Simulation summary

* SnIn4S8 in R3m, Sb_S (next to 2 In and 1 Sn), 1/16 substitution: MACE-MPA-0 (machine-learned potential) ΔE_sub 1.39 eV
* ceria (CeO2) in Fm-3m, N substituting for O, 25% N: r2SCANh theoretical largest gap near EF 0.560 eV, theoretical occupied-unoccupied gap 0.163 eV, cell spin magnetic moment 1 Bohr magnetons, maximum site-projected spin moment 0.580 Bohr magnetons [expt.: undoped CeO2 (Fm-3m): band gap = 3.19 eV]
* CoAs2 in P21/c, (001) surface, 5.3 Å film: DFT-PBE (remark: doubtful: it includes the strain energy of another functional's geometry) surface formation energy 0.99 J/m²
* BaCl2, film, in (10-10) orientation,, ≈14 Å thick, Cl → I substitution at the outermost Cl sites: DFT-r2SCAN conduction band minimum below the vacuum level 2.66 eV
* HfC in P63mc, B_C (site 2 of 2), 1/16 substitution: DFT-PBE a 3.821 angstrom, cell parameter along the c axis 9.596 angstrom, doped-site bond distance d_avg, averaged over the 4 nearest neighbours 2.284 angstrom, relative change in volume per atom -3.869 %
* (11-20)-oriented VSe surface in P63/mmc, film thickness 5.5 Å: DFT-PBEsol (remark: not the ground state) work function φ 4.39 eV
* Ga2Te3 in Cc, (010) surface, 12.9 Å film: PBE+D3 (remark: doubtful: it includes the strain energy of another functional's geometry) surface formation energy 0.46 J/m²
* GeSb2Te4 in R3m, sheet, 1 layer: DFT-HSE06 theoretical electronic band gap 0.67 eV